DFT results

In$_{3}$PAsSb in Imm2 / DFT-r2SCAN (remark: doubtful: it includes the strain energy of another functional's geometry) / formation energy -0.30 eV per atom
TiAsCl, two-dimensional crystal / HSEsol (remark: doubtful) / electron affinity 4.08 eV
Cd2Sn3O8 in C2/m, (110) surface, 10.9 Å film / PBE0@PBE / electron affinity 5.11 eV
Nb$_{2}$O$_{5}$ in Pbam / SevenNet-0+D3(BJ) (machine-learned potential) (remark: doubtful: it relaxed to a cell whose proportions differ from the given one's by over 8%) / formation energy -2.45 eV per atom; vs measured: Nb2O5 (phase not stated): formation enthalpy = -1900 kJ/mol, or -2.8 eV/atom (298 K)
ZrTe$_{2}$ in P-3m1, two-dimensional crystal, 2 layers / PBE+D3(BJ) / work function 4.88 eV
rutile IrO$_{2}$, neutral $\mathrm{C_{i}}$ defect, 24-atom cell, Ir-rich / DFT-PBE / formation energy 3.86 eV
wurtzite BN, (11-20) slab, 7.6 Å film / revPBE / ionization energy 6.50 eV
KO$_{3}$Br in R3m / r2SCAN+D3(BJ)-ATM / theoretical band gap 4.12 eV
CuPt-ordered InGaSb2 in R3m / PBE+D3(BJ) (remark: doubtful: it includes the strain energy of another functional's geometry) / formation energy -0.04 eV per atom
BaSrCa$_{8}$ in P4/m, neutral $\mathrm{H_{i}}$ defect, 30-atom cell / PBE+D3(BJ) / density of states within about 0.4 eV of the Fermi level 1.125 states/eV per atom
K4AgAuBiSb in Cm / revPBE (remark: doubtful: it includes the strain energy of another functional's geometry) / energy of mixing from K4AgAuSb2 and K4AgAuBi2 in the C2/m structure 0.876 meV/atom
FeCoB$_{2}$ in Pmc2$_{1}$ / DFT-PBEsol / lattice constant a 3.007 Å / lattice constant b 3.918 Å / lattice constant c 5.216 Å / density 7.371 g/cm³ / mean distance to the nearest neighbour 1.953 Å / shortest distance between two atoms 1.823 Å
beta-cristobalite SiO$_{2}$ in I-42d, (110) slab, 7.1 Å film / RPBE+D3 / electron affinity 3.54 eV; vs measured: SiO2 (phase not stated): electron affinity = 0.9 eV
LiZnPS$_{4}$ in I-4, (100) slab, 14.3 Å film / DFT-PBE / ionization energy 6.06 eV
FePt, slab model of the (110) surface, about 8 Å thick, with Ni for the outermost Fe / DFT-PBEsol / magnetic moment 1.12 μB per atom
HfZrS4 in P21/c / PET-OMat-S (machine-learned potential) / volume 22.5 Å³ per atom